The (10-12) surface plane of BiSnCdAuSr2 in P3m1 was studied in r2SCAN+rVV10, where its surface formation energy equals 0.76 J/m².
Within r2SCAN, the (310) surface plane of copper chromium vanadium sulfide (CuCr4VS8) in F-43m (remark: may be polar) is found to have a surface formation energy of 0.80 J/m².
Within r2SCAN, the (10-11) surface plane of Ir3ZrRhBi3O14 in R-3m is found to have a surface formation energy of 1.12 J/m².
Within r2SCAN+rVV10, the (010) surface plane of cesium rubidium copper fluoride (CsRbCu4F12) in Pmn21 is found to have a surface formation energy of 0.60 J/m².